hcp Ho / r2SCAN+D3 (remark: 4f moments left out) / spin moment of Ho 0.34 μB; vs lab value: ordered moment = 9.7 μB (for Ho, approximate, conical structure, neutron diffraction)